r2SCAN gives scheelite-type sodium perrhenate a me* of 2.98 m_e. PBEsol predicts that titania (space group Fd3̄m, no. 227) (at 4.5 GPa) has a me* of 0.91 m_e. In the lab, TiO2 (anatase, I41/amd) at ambient pressure shows an electron mass of 1 m_e (smallest effective mass, slightly oxygen-deficient). r2SCAN gives HfZrO4 (space group I41/a) (+1.5% uniaxial strain along [001], other dimensions held) a me* of 0.94 m_e. rSCAN gives Pt3HgO6 (space group Cmmm) a me* of 5.45 m_e. PBEsol gives GeSSe (space group P1, no. 1) a me* of 0.73 m_e. rev-vdW-DF2 gives ordered W₀.₂₅Mo₀.₇₅Se₂ (space group P6̄m2, no. 187) a me* of 0.57 m_e. vdW-DF-cx gives YGaN₂ (space group P3m1, no. 156) a me* of 0.14 m_e. PBE+U gives Pb₂HfTiO₆ (space group R3m, no. 160) (remark: doubtful) a me* of 1.31 m_e. PBEsol predicts that a nanosheet of ordered W₀.₅Mo₀.₅Se₂ (+2.25% uniaxial strain along a shortest lattice vector, other dimensions held) has a me* of 0.41 m_e. PBE gives ordered Al₀.₇₅Ga₀.₂₅As (space group P4̄3m, no. 215) (+4.5% biaxial strain in the (111) plane) (remark: doubtful) a me* of 0.06 m_e. PBE predicts that ScInGa₂O₆ (space group R3, no. 146) has a me* of 0.29 m_e. PBEsol predicts that SnO2 (space group Fd-3m) has a me* of 0.32 m_e. In experiments on SnO2 (P42/mnm), the electron mass is 0.3 m_e (density-of-states).